In-Zn-O in the amorphous phase (In:Zn at. ratio 1:1), In atom (bonded to 5 O and 1 H; to 6 O without the defect; 1.86 Å from the defect) at an O vacancy holding two H (charge 0; as two H on metals; the missing O was bonded to 3 In and 1 Zn; nearest metals Zn at 1.9 Å, In at 2.1 Å, In at 2.2 Å, In at 2.7 Å and Zn at 3.2 Å) by HSE06 on r2SCAN geometries (remark: such values missed their lab check, which had only other elements; a learned potential made the glass) → C_Q(¹¹⁵In) 220 MHz
an isolated pair of neutral H and Cd atoms, lowest electronic state found, head-on collision, by centre-of-mass energy by scalar-relativistic Hartree-Fock (remark: not checked against measurements) → distance of closest approach r0 at E = 1000 eV 0.197 angstrom, distance of closest approach r0 at E = 3000 eV 0.1056 angstrom
a shorted capacitor of tetragonal (P4mm) PbTiO3 (001) between Rh-ended RhAl(001) electrodes, 17 cation planes thick, ending in TiO2, CsCl-type RhAl strained to fit the film, abrupt single-domain model by r2SCAN+rVV10 (remark: not checked against measurements) → avg. out-of-plane polar cation–anion offset (bulk) 0.41 angstrom
gas-phase reaction TaCl5(NCMe) → TaCl5 + MeCN, NCMe: acetonitrile by PBE0-D3(BJ) (remark: not checked against measurements) → BDE_298 77.5 kJ mol⁻¹, reaction entropy ΔSr (298 K, 1 bar) 152 J/(mol K)
(110)-oriented rutile TiO2 whose chlorinated surface holds 2.6 terminal and 2.6 bridging Cl ligands per square nanometre, etch step *TiCl2 + *O + HF(g) + H2O(g) → *TiCl2-F + *O-H + H2O(g) (HF splitting its H-F bond over TiCl2 and O, with H2O as the proton's relay), site with one Ti having initial d(Ti–O) = 1.83, 1.84, 1.96, 2.01 Å and d(Ti–Cl) = 2.47, 2.50 Å, cell area 1.15 nm² by RPBE//r2SCAN+rVV10 (remark: not checked against measurements; includes the strain of a crowded layer; sensitive to the slab's thickness) → coadsorption energy of the two molecules before reaction (negative = bound) -0.65 eV
gaseous BiBr3⁺, doublet, cation of: bismuth tribromide by ωB97X-D3(BJ) → minimum Bi–Br distance between central atom and ligand 2.482 angstrom, longest Bi(center)–Br(ligand) distance 2.627 angstrom, minimum Br-Bi-Br angle 66 °, widest Br–Bi–Br angle 98 °
La,Y-codoped m-HfO2 (P21/c), 6.25% La and 6.25% Y per cation site, compensating V_O on 3.12% of O sites, σ = 0, single SQS configuration, Hf28La2Y2O62 by r2SCAN+rVV10 (remark: not checked against measurements) → shortest lattice parameter of the pseudocubic cell 5.131 angstrom, middle pseudocubic lattice parameter 5.224 angstrom, longest pseudocubic lattice parameter 5.291 angstrom
gaseous La(SiH3)Cl, name: chloro(silyl)lanthanum by ωB97M-V//ωB97X-D3(BJ) (remark: not checked against measurements) → adiabatic ionization energy 5.71 eV
NiSi2, open [11-2] step on the (111) surface, fluorite structure, unreconstructed, terrace ending in a whole Si-Ni-Si layer, one layer high, from the vicinal (132) surface with terraces 7.6 Å wide, third lowest-energy edge termination in PBEsol at midway chemical potentials, whose least coordinated atom is Ni with 4 neighbours, with 1 fewer Si atom per period than the crystal and its terraces would have, mean over the Si atoms with 9 neighbours within 2.80 Å by DFT (PBEsol) → outward relaxation perpendicular to the vicinal surface relative to the bulk-terminated position 0.04 angstrom, average change from bulk in the lengths of bonds to neighboring atoms -0.1 %
interstitial F in an Mo(110)-electroded amorphous SiO2 stack with an areal O excess of 1.8 nm⁻², in the electrode, 2.8 Å from interface 1, 8.9×10¹³ cm⁻² by HSE06 hybrid DFT (remark: one site in one model; includes a wider rearrangement of the stack; only its sign was checked against measurements) → electron Schottky barrier shift (positive if the effective work function rises) -0.08 eV
gas-phase reaction TiCp(OtBu)3 → TiCp(OH)(OtBu)2 + Me2C=CH2 by transition-state theory on ωB97M(2)//PBE0-D3(BJ) (remark: not checked against measurements) → log10 of the high-pressure-limit rate constant in s⁻¹ at 200 °C -11.5, log10 of the high-pressure-limit rate constant in s⁻¹ at 300 °C -7.0, log10 of the high-pressure-limit rate constant in s⁻¹ at 400 °C -3.9
1L-MoS2, recoil ejection of S from the surface, one trajectory with 6.535 eV imparted along the outward normal to the topmost atom, S, held to the surface by 3 S-Mo bonds, 1.40 nm² surface cell at 0 K by r2SCAN molecular dynamics → net potential-energy increase ΔEp after 8.77 fs 1.40 eV, net potential-energy increase ΔEp after 19.62 fs 3.55 eV, net potential-energy increase ΔEp after 35.22 fs 5.25 eV, net potential-energy increase ΔEp after 55.25 fs 5.68 eV, net potential-energy increase ΔEp after 84.97 fs 5.98 eV
substitutional W on one Al site 2.3 Å below the Al-terminated θ-CuAl2(001) surface by r2SCAN+rVV10 on rescaled rev-vdW-DF2 geometries (remark: the same calculation in rev-vdW-DF2 missed its lab check on pure metals) → substitutional energy of W at the Al site (μ_W and μ_Al from the pure solids) 1.40 eV, segregation energy relative to the equivalent site 4.7 Å below the surface (negative if this site is favored) 0.22 eV
m-HfO2(-111) fluorinated to 18.3 F per nm², ligand transfer F* + TiCl4 → Cl* + TiFCl3, which hands Cl to a top Hf atom (originally bonded to 5 F and 3 O), periodic surface cell, 1.31 nm² in area by HSE06-D3(BJ)//r2SCAN+rVV10 (remark: not checked against measurements; the starting site has a lower form; the surface is metastable, as it has a lower form) → reactant adsorption energy before reaction (negative means binding) -0.82 eV, final-state energy before desorption, relative to the separated reactants -0.47 eV
bare Pt(111), one impact of a neutral 14.3 eV Xe atom, incident at 45° from the normal, on a line that passes 1.63 Å from Pt at the top and 1.95 Å from Pt at the top, slab at 0 K, depths below the host's highest atom, negative above it by r2SCAN molecular dynamics (remark: one trajectory, not a mean) → net potential-energy increase ΔEp after 89.2 fs 4.30 eV, net potential-energy increase ΔEp after 96.3 fs 4.99 eV, net potential-energy increase ΔEp after 128.4 fs 4.53 eV, net potential-energy increase ΔEp after 171.5 fs 4.21 eV, net potential-energy increase ΔEp after 213.3 fs 4.23 eV, net potential-energy increase ΔEp after 255.2 fs 4.01 eV
aq. reaction producing HCl + SiCl2(OH)2 from H2O + SiCl3(OH), undissociated solutes at 1 mol L⁻¹ in pure water, no explicit solvent molecules by PBE0-D3(BJ)/SMD//B3LYP-D4 (remark: checked against only a few measurements) → ΔG at 25 °C -18.4 kJ mol⁻¹